Computed values

Task: estimate the r²SCAN molecular dynamics result for the recoil ejection of Pt from the surface of clean (100) surface of platinum (single trajectory, 7.418 eV recoil of the topmost Pt atom along the outward surface normal, 8 Pt–Pt bonds to the substrate, cell area 1.23 nm², T = 0 K).
Answer: pull-back force on Pt at 214.26 fs 0.68 eV/Å and pull-back force on Pt at 286.26 fs 0.24 eV/Å

Task: estimate the RPBE//r²SCAN+rVV10 result for the etch step (*NH)2(*O)Si(OH) + H2O(g) + H2O(g) → (*NH)2Si(OH)2 + *OH + H2O(g) (H2O breaking the Si-O back bond, with a second H2O as the proton's relay) on NH2/OH/NH-terminated a-Si2N2O (1.7, 3.4 and 3.4 groups/nm², respectively) (central Si with r(Si–O) = 1.62, 1.66 Å and r(Si–N) = 1.70, 1.73 Å before reaction, scissile bond 1.66 Å, A_cell = 1.18 nm²) (remark: r2SCAN+rVV10 missed its lab check on barriers; its edge-sharing tetrahedra may be unusually reactive; one patch of a glass that a learned potential made; one site of one small amorphous model; the surface is metastable, as it has a lower form).
Answer: reaction barrier measured from the adsorbed initial state 2.63 eV, TS energy relative to isolated reactants 1.98 eV and E_a,rev (from adsorbed products) 2.20 eV